Calculated properties

cubic CdF6PbRb2 [Fm-3m]; r2SCAN with spin–orbit coupling; valence-band spin splitting: 0.00 meV; α (VB spin splitting): 0.00 eV Å; conduction-band spin splitting: 0.00 meV; SOC-induced spin-splitting parameter α (conduction band): 0.00 eV Å
rhombohedral CaCl2Hg [R-3m]; r2SCAN with spin–orbit coupling; valence-band spin splitting: 0.00 meV; α (VB spin splitting): 0.00 eV Å; conduction-band spin splitting: 0.00 meV; SOC-induced spin-splitting parameter α (conduction band): 0.00 eV Å
tetragonal Be3Os [I4/mmm]; r2SCAN with spin–orbit coupling; valence-band spin splitting: 0.00 meV; α (VB spin splitting): 0.00 eV Å; conduction-band spin splitting: 0.00 meV; SOC-induced spin-splitting parameter α (conduction band): 0.00 eV Å
Rb2Pt(CO3)2 [C2/m]; r2SCAN with spin–orbit coupling; valence-band spin splitting: 0.00 meV; α (VB spin splitting): 0.00 eV Å; conduction-band spin splitting: 0.00 meV; SOC-induced spin-splitting parameter α (conduction band): 0.00 eV Å